First-principles data

r2SCAN on r2SCAN+rVV10 geometries predicts that a surface O atom (bonded to 3 Hf, and to Mo of the adsorbate; 1.5 Å below the adsorbate-free surface's top heavy atom) beside the adsorbed product of the step O-MoO2Cl* + H2O → O-MoO2(OH)* + HCl (earlier: MoO2Cl2 binds at O-H and loses Cl as HCl) on hydroxylated monoclinic HfO2(-111), with 2.3 terminal OH and 2.3 bridging OH per nm² (coverage 0.76 per nm²) (remark: the product may have lower forms) has a ground-state Bader charge of O of -1.32 e and a q_Bader(O) with the core hole (hole charge included) of -0.82 e.

DFT (r2SCAN) predicts that Zn on Hf's site in HfSiO4 [I41/amd] (charge -2, atom: O with 1 Si at 1.61 Å, 1 Zn at 2.11 Å and 1 Hf at 2.17 Å, 2.1 Å from the defect) has a ground-state Bader charge of O of -1.49 e and a defect-induced change in the Bader charge on oxygen of 0.00 e.

DFT (r2SCAN) gives F on O's site next to Ga on In's site in bixbyite In2O3 [Ia-3] (charge +1, on the In site with 6 O at 2.13 to 2.23 Å) a net atomic charge from Bader analysis for one O atom 3.3 Å from the center of the defect of -1.28 e, a net atomic charge from Bader analysis for one O atom 3.4 Å from the center of the defect of -1.28 e, a net atomic charge from Bader analysis for one In atom 3.6 Å from the center of the defect of 1.94 e, a net atomic charge from Bader analysis for one O atom 3.9 Å from the center of the defect of -1.28 e, a net atomic charge from Bader analysis for one O atom 4.1 Å from the center of the defect of -1.29 e and a net atomic charge from Bader analysis for one O atom 4.2 Å from the center of the defect of -1.29 e.

r2SCAN on r2SCAN+rVV10 geometries gives a surface O atom (bonded to Si, and to Zr of the adsorbate; 0.3 Å below the adsorbate-free surface's top heavy atom) beside the adsorbed product of the step O-Zr(C5H5)(NMe2)2* + NH3 → O-Zr(C5H5)(NH2)(NMe2)* + HNMe2 (earlier: ZrCp(NMe2)3 binds at O-H and loses NMe2 as HNMe2) on α-cristobalite SiO₂ (101) with silanol number αOH = 4.9 nm⁻² (single silanols) (adsorption density 0.61 nm⁻²) (remark: the product may have lower forms) a ground-state Bader charge of O of -1.49 e and a q_Bader(O) with the core hole (hole charge included) of -0.85 e.